Formula	Space group	System	Method	Remark	⁶⁷Zn A-tensor principal value closest to zero [MHz]	Intermediate-magnitude principal value of the ⁶⁷Zn hyperfine tensor [MHz]	Principal component of A(⁶⁷Zn) with the largest absolute value [MHz]
wurtzite ZnO	P63mc	S on O's site next to a vacancy of Zn, charge +1, spin 1/2, about C1 symmetry, nucleus: Zn with 4 O at 1.94 to 1.98 Å, 3.57 Å from the atom with the most spin	DFT-HSE06	the isotropic part lacks core polarization	-4.78	-6.66	-8.38